Lu2Ni2Al (Immm), (013) face, spin-unpolarized
functional: r2SCAN+rVV10
surface energy per unit area: 1.78 J/m^2

Ho5CoBi2 (Pnma)
functional: r2SCAN+rVV10
bulk elastic modulus: 62 GPa

TaSn2 (Fddd), (001) surface, slab: large
functional: r²SCAN
DFT-r2SCAN adsorption energy of atomic fluorine: -1.761 eV

Ca2MgAsN (P21/m), (11-2) face
functional: r²SCAN
surface energy per unit area: 0.74 J/m^2

CrAs (P63/mmc)
functional: r2SCAN+rVV10
E_f: -0.41 eV per atom

tetragonal YOF (P4/nmm), C on O's site
functional: r2SCAN, against HSE06's band edges
photon energy ħω_max at the maximum of the defect emission band: 2.26 eV
defect capture barrier Eb (classical): 0.95 eV

AlCrO3 (P21/m), (001) face
functional: r2SCAN+U+rVV10
surface energy per unit area: 0.64 J/m^2

Y2ZrO5 (Pnma)
functional: r2SCAN, of the electrons alone, at long wavelengths
refraction index: 2.162
linear birefringence: 0.059

BaLa2MgO5 (Immm)
functional: r²SCAN
volume: 15.6 Å³/atom

Mg2SnGeN4 (Pmn21)
functional: HSE06
ε∞: 4.83
lowest zone-center optical phonon frequency: 109 cm^-1
frequency of the highest optical mode at the Γ point (LO–TO splitting included): 792 cm^-1

InAsTe3 (P21/c)
functional: r2SCAN+rVV10
volumetric mass density: 5.68 g cm⁻³
energy relative to competing phases: 95 meV/atom
cohesive energy: 2.77 eV per atom

BaLaAgSe3 (Cmcm)
functional: r2SCAN+rVV10
E_form of the lowest-energy stoichiometric antisite pair: 1.18 eV